binary-encounter-Bethe (BEB) theory on Hartree-Fock orbitals with an ωB97M-V threshold gives gaseous CuF(hfac) (name: fluoro(hexafluoroacetylacetonato)copper) (remark: not checked against measurements) a total electron-impact ionization cross section at 100 eV of 17.3 Å², a total electron-impact ionization cross section at 200 eV of 16.4 Å², a total electron-impact ionization cross section at 500 eV of 11.1 Å² and a total electron-impact ionization cross section at 1000 eV of 7.21 Å².

binary-encounter-Bethe (BEB) theory on G0W0 levels//ωB97X-D3(BJ) predicts that gaseous BMe2(NH2) (name: aminodimethylborane) (remark: not checked against measurements) has a total electron-impact ionization cross section at 100 eV of 10.9 Å², a total electron-impact ionization cross section at 200 eV of 8.55 Å², a total electron-impact ionization cross section at 500 eV of 4.98 Å² and a total electron-impact ionization cross section at 1000 eV of 3.01 Å².

binary-encounter-Bethe (BEB) theory on G0W0 levels//ωB97X-D3(BJ) gives gaseous CuO2 (name: copper dioxide) (remark: not checked against measurements; a ground state's spin is unsure) a total electron-impact ionization cross section at 100 eV of 6.37 Å², a total electron-impact ionization cross section at 200 eV of 5.97 Å², a total electron-impact ionization cross section at 500 eV of 4.15 Å² and a total electron-impact ionization cross section at 1000 eV of 2.73 Å².

binary-encounter-Bethe (BEB) theory on G0W0 levels//ωB97X-D3(BJ) predicts that gaseous HNSi (name: iminosilylene) (remark: not checked against measurements) has a total electron-impact ionization cross section at 100 eV of 5.59 Å², a total electron-impact ionization cross section at 200 eV of 4.26 Å², a total electron-impact ionization cross section at 500 eV of 2.42 Å² and a total electron-impact ionization cross section at 1000 eV of 1.45 Å².

binary-encounter-Bethe (BEB) theory on G0W0 levels//ωB97X-D3(BJ) predicts that gaseous GaHMe2 (name: hydridodimethylgallium) (remark: not checked against measurements) has a total electron-impact ionization cross section at 100 eV of 9.88 Å², a total electron-impact ionization cross section at 200 eV of 7.94 Å², a total electron-impact ionization cross section at 500 eV of 4.84 Å² and a total electron-impact ionization cross section at 1000 eV of 3.03 Å².

binary-encounter-Bethe (BEB) theory on G0W0 levels//ωB97X-D3(BJ) gives gaseous Si(OH)3(OEt) (name: ethoxytrihydroxysilane) (remark: not checked against measurements) a total electron-impact ionization cross section at 100 eV of 15.8 Å², a total electron-impact ionization cross section at 200 eV of 13.1 Å², a total electron-impact ionization cross section at 500 eV of 8.01 Å² and a total electron-impact ionization cross section at 1000 eV of 4.93 Å².

binary-encounter-Bethe (BEB) theory on G0W0 levels//ωB97X-D3(BJ) predicts that gaseous IF2 (name: iodine difluoride) (remark: not checked against measurements) has a total electron-impact ionization cross section at 100 eV of 6.83 Å², a total electron-impact ionization cross section at 200 eV of 5.82 Å², a total electron-impact ionization cross section at 500 eV of 3.63 Å² and a total electron-impact ionization cross section at 1000 eV of 2.26 Å².

binary-encounter-Bethe (BEB) theory on G0W0 levels//ωB97X-D3(BJ) predicts that gaseous WH2Cl4 (name: tetrachlorodihydridotungsten) (remark: not checked against measurements) has a total electron-impact ionization cross section at 100 eV of 18.6 Å², a total electron-impact ionization cross section at 200 eV of 14.4 Å², a total electron-impact ionization cross section at 500 eV of 8.24 Å² and a total electron-impact ionization cross section at 1000 eV of 4.95 Å².

binary-encounter-Bethe (BEB) theory on G0W0 levels//ωB97X-D3(BJ) predicts that gaseous CF3CH2I (name: 1,1,1-trifluoro-2-iodoethane) (remark: not checked against measurements) has a total electron-impact ionization cross section at 100 eV of 12.0 Å², a total electron-impact ionization cross section at 200 eV of 10.0 Å², a total electron-impact ionization cross section at 500 eV of 6.17 Å² and a total electron-impact ionization cross section at 1000 eV of 3.82 Å².

binary-encounter-Bethe (BEB) theory on G0W0 levels//ωB97X-D3(BJ) predicts that gaseous HfF4(py) (name: tetrafluoro(pyridine)hafnium) (remark: not checked against measurements) has a total electron-impact ionization cross section at 100 eV of 20.5 Å², a total electron-impact ionization cross section at 200 eV of 17.6 Å², a total electron-impact ionization cross section at 500 eV of 11.0 Å² and a total electron-impact ionization cross section at 1000 eV of 6.86 Å².

binary-encounter-Bethe (BEB) theory on G0W0 levels//ωB97X-D3(BJ) predicts that gaseous TaCl4(OH) (name: tetrachloro(hydroxo)tantalum) (remark: not checked against measurements) has a total electron-impact ionization cross section at 100 eV of 19.0 Å², a total electron-impact ionization cross section at 200 eV of 14.9 Å², a total electron-impact ionization cross section at 500 eV of 8.66 Å² and a total electron-impact ionization cross section at 1000 eV of 5.23 Å².

binary-encounter-Bethe (BEB) theory on G0W0 levels//ωB97X-D3(BJ) gives gaseous ZnFI (name: fluoroiodozinc) (remark: not checked against measurements) a total electron-impact ionization cross section at 100 eV of 8.72 Å², a total electron-impact ionization cross section at 200 eV of 7.27 Å², a total electron-impact ionization cross section at 500 eV of 4.64 Å² and a total electron-impact ionization cross section at 1000 eV of 2.96 Å².

binary-encounter-Bethe (BEB) theory on G0W0 levels//ωB97X-D3(BJ) gives gaseous FeH2 (name: iron dihydride) (remark: not checked against measurements) a total electron-impact ionization cross section at 100 eV of 4.76 Å², a total electron-impact ionization cross section at 200 eV of 3.98 Å², a total electron-impact ionization cross section at 500 eV of 2.55 Å² and a total electron-impact ionization cross section at 1000 eV of 1.62 Å².

binary-encounter-Bethe (BEB) theory on G0W0 levels//ωB97X-D3(BJ) gives gaseous SiF4(NMe3) (name: tetrafluoro(trimethylamine)silicon) (remark: not checked against measurements) a total electron-impact ionization cross section at 100 eV of 17.1 Å², a total electron-impact ionization cross section at 200 eV of 14.8 Å², a total electron-impact ionization cross section at 500 eV of 9.29 Å² and a total electron-impact ionization cross section at 1000 eV of 5.79 Å².

binary-encounter-Bethe (BEB) theory on G0W0 levels//ωB97X-D3(BJ) gives gaseous GaH3(OMe2) (name: (dimethyl ether)trihydridogallium) (remark: not checked against measurements) a total electron-impact ionization cross section at 100 eV of 11.8 Å², a total electron-impact ionization cross section at 200 eV of 9.67 Å², a total electron-impact ionization cross section at 500 eV of 5.97 Å² and a total electron-impact ionization cross section at 1000 eV of 3.74 Å².

binary-encounter-Bethe (BEB) theory on G0W0 levels//ωB97X-D3(BJ) gives gaseous SbCl2(OEt) (name: dichloro(ethoxo)antimony) (remark: not checked against measurements) a total electron-impact ionization cross section at 100 eV of 17.9 Å², a total electron-impact ionization cross section at 200 eV of 13.9 Å², a total electron-impact ionization cross section at 500 eV of 8.03 Å² and a total electron-impact ionization cross section at 1000 eV of 4.83 Å².

binary-encounter-Bethe (BEB) theory on G0W0 levels//ωB97X-D3(BJ) gives gaseous BMe2(O2CH) (name: (formato)dimethylborane) (remark: not checked against measurements) a total electron-impact ionization cross section at 100 eV of 12.9 Å², a total electron-impact ionization cross section at 200 eV of 10.5 Å², a total electron-impact ionization cross section at 500 eV of 6.33 Å² and a total electron-impact ionization cross section at 1000 eV of 3.88 Å².

binary-encounter-Bethe (BEB) theory on G0W0 levels//ωB97X-D3(BJ) predicts that gaseous YCl3(NMe3) (name: trichloro(trimethylamine)yttrium) (remark: not checked against measurements) has a total electron-impact ionization cross section at 100 eV of 24.6 Å², a total electron-impact ionization cross section at 200 eV of 19.2 Å², a total electron-impact ionization cross section at 500 eV of 11.1 Å² and a total electron-impact ionization cross section at 1000 eV of 6.69 Å².

binary-encounter-Bethe (BEB) theory on G0W0 levels//ωB97X-D3(BJ) gives gaseous SnH(OMe)3 (name: hydridotrimethoxotin) (remark: not checked against measurements) a total electron-impact ionization cross section at 100 eV of 18.1 Å², a total electron-impact ionization cross section at 200 eV of 14.7 Å², a total electron-impact ionization cross section at 500 eV of 8.79 Å² and a total electron-impact ionization cross section at 1000 eV of 5.36 Å².

binary-encounter-Bethe (BEB) theory on G0W0 levels//ωB97X-D3(BJ) predicts that gaseous WF6(NMe3) (name: hexafluoro(trimethylamine)tungsten) (remark: not checked against measurements) has a total electron-impact ionization cross section at 100 eV of 21.7 Å², a total electron-impact ionization cross section at 200 eV of 19.0 Å², a total electron-impact ionization cross section at 500 eV of 12.1 Å² and a total electron-impact ionization cross section at 1000 eV of 7.61 Å².

binary-encounter-Bethe (BEB) theory on G0W0 levels//ωB97X-D3(BJ) gives gaseous C2F3Cl (name: chlorotrifluoroethylene) (remark: not checked against measurements) a total electron-impact ionization cross section at 100 eV of 9.68 Å², a total electron-impact ionization cross section at 200 eV of 8.44 Å², a total electron-impact ionization cross section at 500 eV of 5.36 Å² and a total electron-impact ionization cross section at 1000 eV of 3.36 Å².

binary-encounter-Bethe (BEB) theory on G0W0 levels//ωB97X-D3(BJ) predicts that gaseous TaO2(OH) (name: hydroxodioxotantalum) (remark: not checked against measurements) has a total electron-impact ionization cross section at 100 eV of 10.1 Å², a total electron-impact ionization cross section at 200 eV of 8.55 Å², a total electron-impact ionization cross section at 500 eV of 5.29 Å² and a total electron-impact ionization cross section at 1000 eV of 3.27 Å².

binary-encounter-Bethe (BEB) theory on G0W0 levels//ωB97X-D3(BJ) predicts that gaseous YCl2(OSiMe3) (name: dichloro(trimethylsiloxo)yttrium) (remark: not checked against measurements) has a total electron-impact ionization cross section at 100 eV of 24.7 Å², a total electron-impact ionization cross section at 200 eV of 19.3 Å², a total electron-impact ionization cross section at 500 eV of 11.2 Å² and a total electron-impact ionization cross section at 1000 eV of 6.72 Å².